Calculated properties

LAK on r²SCAN geometries predicts that a Ga atom (bonded to 4 O; 2.75 Å from the defect) at an O vacancy holding one H (charge +1; as H on metal; the missing O was bonded to 1 In, 1 Ga and 1 Zn; nearest metals Zn at 2.0 Å, Ga at 2.0 Å, In at 2.5 Å, Ga at 2.7 Å and Ga at 3.1 Å) in InGaZnO4 in the amorphous state (remark: such values missed their lab check; a learned potential made the glass) has a C_Q (e²qQ/h) of ⁷¹Ga of -17.2 MHz.